At the PBEsol ΔSCF on r²SCAN+rVV10 geometries level, a surface O atom (bonded to Si, and to Ta of the adsorbate; 0.5 Å below the adsorbate-free surface's top heavy atom) beside reacted Ta(NMe2)5 (split into C8H24N4Ta (on O) and C2H6N (on Si)) on dried amorphous SiO2, with strained, exposed Si and 1.4 free OH per nm² (coverage 0.69 per nm²) (remark: its lab check passed, but had no case like this; one small patch, and a learned potential made the glass; the surface is metastable, as it has a lower form; other products may be lower) shows a core-level O 1s binding energy (from the vacuum level of the adsorbate-free surface, calibrated to one measured line) of 536.00 eV and a core-level O 1s binding-energy shift (relative to the substrate's own line) of -2.17 eV.